Calculated properties

* F2 La1 S2 Sb1 in Pmn21, No. 31: SCAN+rVV10 atomic volume 19 Å³ per atom